First-principles data

At the GGA-PBE level, AlTaCSi in R3m shows a lattice constant a of 3.051 Å and a lattice constant c of 19.82 Å. At the GGA-PBEsol level, a neutral Mg vacancy in MgCu4Sn in F-43m (24-atom cell, from the pure elements) shows a formation energy of 1.82 eV. At the r²SCAN level, an aluminum substitutional on silicon (Al_Si) (site 5 of 7) in Co3Pt5GeSi7 in Pm (7.14% Al substitution) shows a density of states within about 0.4 eV of the Fermi level of 0.217 states/eV per atom. At the GGA-PBEsol level, MgSb2 in P21/m shows a density of states within about 0.2 eV of the Fermi level of 0.330 states/eV per atom, a shear modulus (Hill average) of 16.93 GPa and a Young's modulus (Hill average) of 44.56 GPa. At the GGA-PBE level, a (11-20) slab of SrCuP (strontium copper phosphide) in P63/mmc (8.3 Å thick film) shows a theoretical band gap of 0.64 eV. According to r²SCAN, Ga2NP in P3m1 has a formation energy of -0.29 eV/atom. In the lab, Ti (hcp, P63/mmc) shows a work function of 4.45 eV ((0001) face). At the GGA-PBE level, the (0001) surface of Ti in P6/mmm (4.7 Å film) shows a work function of 3.98 eV. At the SCAN level, SnAu2Ag4In5 intermetallic in Cm shows a density of states within about 0.4 eV of the Fermi level of 0.303 states/eV per atom.